Computed values

1. tetragonal CaAg₂Ge₂ (space group No. 139), uniaxially strained by +1% along [110]: PBEsol (remark: without LO-TO splitting) highest-frequency Γ mode without LO–TO splitting 260 cm^-1
2. tetragonal NaAlVO₄ (space group No. 82): PBEsol lowest ω_opt(Γ) (< 0 if imaginary) 122.6 cm^-1